According to HISS, V_Ga near the interface of SiO2 on polar Al0.25Ga0.75N surfaces (d = 1.2 Å from interface 2 into Al0.25Ga0.75N, (000-1) N-face of Al0.25Ga0.75N abutting SiO2, NN: 4 N) (remark: one site in one model; a metastable level in HSE06; includes a wider rearrangement of the stack; not converged with the cell's size; the same calculation in HSE06 missed its lab check) has an energy of the +1/0 transition level relative to the valence-band edge of Al0.25Ga0.75N of 2.50 eV.